First-principles data

| crystal | space group | method | result |
|---|---|---|---|
| Y2Tl | #194 | r2SCAN+rVV10 | crystallographic density D_x 7.58 g/cm^3; E_hull (compound itself excluded from the hull) 25 meV per atom; cohesive energy per atom 4.10 eV/atom; density of states at the Fermi level 0.79 per eV per atom |
| RbMoAsO6 | #46 | r2SCAN | calculated E_P at the smallest direct gap 0.28 eV |